Simulation summary

At the r²SCAN level, the (130) surface plane of Pt3Ge2 (platinum germanide) (#63) shows a vacuum work function of 5.0 eV. At the HSE06, on the structure from r2SCAN level, Li2MnSiS4 (#82) shows an optical dielectric constant of 4.17. At the r²SCAN level, Cu2MgSiSeS3 (#31) shows a formation energy from the elements of -0.8 eV/atom. According to r2SCAN+D4, the (0001) GeAs4Te7 surface (#164) has a specific surface energy of 0.1 J/m2. At the HSE06 level, Ga3AlSb4 (gallium aluminum antimonide) (#215) shows a net magnetic moment μ of 0.0 μ_B/atom. At the r2SCAN, from the optical spectrum level, the Zr-Al compound Zr5Al4 (#193) shows a plasma frequency ωp of the free electrons of 2.82 eV. At the r2SCAN+rVV10 level, In2SbAs (#122) (remark: without scattering by electrons) shows a κL along a at 300 K (BTE, r2SCAN) of 12.74 W/m·K, a κph(300 K) parallel to b from the Peierls–Boltzmann equation at the r²SCAN level of 12.74 W/m·K, a lattice thermal conductivity along [001] at 300 K obtained by solving the BTE with r2SCAN force constants of 12.05 W/m·K, a directionally averaged lattice thermal conductivity κl at 300 K for a monoisotopic composition (Peierls–Boltzmann equation, r2SCAN) of 12.53 W/m·K and a highest principal lattice thermal conductivity (LTC) at 300 K from an r2SCAN phonon BTE calculation of 12.74 W/m·K. At the r²SCAN level, Zr3B4 (zirconium boride) (#71) shows a G of 169 GPa and a Young's modulus of elasticity of 395 GPa. At the r²SCAN level, the (111) surface plane of PrNi2As2 (praseodymium nickel arsenide) (#129) (no spin) shows a vacuum work function of 4.1 eV. According to r²SCAN, Mg2V4O9 (C2/c) has a density of 4.44 g/cc, an energy above the lowest-energy combination of other phases of 24 meV per atom and an E_coh per atom of 5.92 eV/atom. At the r2SCAN, with independent particles level, LiNb2O5 (lithium niobium oxide) (#63) shows an extinction coefficient κ of the film at a wavelength of 365 nm of 0.02 and a thin-film refractive index (n) at λ = 365 nm of 2.04. According to PBEsol, the (112) surface plane of La2Te (lanthanum telluride) (#139) has a vacuum work function of 2.9 eV. According to r2SCAN+rVV10, La3ZrSb5 (P63/mcm) has a net magnetic moment μ of 0.0 μ_B/atom. In experiments on Si3N4 (phase not stated), the mean surface energy is 1.8 J/m² (clean powder). According to r2SCAN+rVV10, the (12-30) β-silicon nitride surface has a specific surface energy of 2.6 J/m2. At the r²SCAN level, tantalum borate (#141) shows a formation energy from the elements of -2.9 eV/atom. According to r2SCAN with the gap of HSE06, with independent particles, zinc blende aluminum arsenide (#216) has a largest principal refractive index in the long-wavelength limit of 2.84 and an oscillator energy in the single-oscillator model of refractive index dispersion of 5.2 eV. At the r2SCAN+rVV10 level, the (110) surface plane of AgMg2GaS4 (silver magnesium gallium sulfide) (#31) shows an ionisation energy of 6.1 eV. At the DD-r2SCANH with spin-orbit coupling level, Zr3TiO8 (I-42m) shows a calculated band gap Eg of 5.6 eV. According to r²SCAN, the (201) surface of CaPr2Sn2 (P4/mbm) has a specific surface energy of 0.9 J/m2. At the r²SCAN level, the Sr-Pt-Zn compound Sr3PtZn3 (#44) shows a formation energy from the elements of -0.5 eV/atom. According to r²SCAN, the (10-10) SrSi4O9 surface (#150) has a specific surface energy of 1.4 J/m2. At the HSE06 level, Sc3MoN4 (P2/c) shows a phonon mean free path at 50% cumulative lattice thermal conductivity at 300 K (BTE, HSE06) of 46.7 nm, a fractional four-phonon scattering rate Γ4/Γ_tot of heat-carrying phonons at 300 K from the HSE06 Boltzmann transport equation (BTE) of 8.1 % and a fraction of bulk lattice thermal conductivity retained at a grain size of 50 nm at 300 K (HSE06) of 52.4 %. According to G0W0@r2SCAN, Ti3Pd2 (P4/mmm) has a hot-electron lifetime at 2 eV (G0W0) of 2.94 fs, a G0W0 electron inelastic scattering length at 2 eV of 0.7 nm, a G0W0 electron inelastic scattering length at 5 eV of 0.4 nm, an inelastic lifetime τ of 2 eV holes in the G0W0 approximation of 3.5 fs and a hole IMFP at 2 eV (G0W0) of 1.7 nm. At the r²SCAN level, Sr2AlGe3 (strontium aluminum germanide) (#62) shows a net magnetic moment μ of 0.0 μ_B/atom.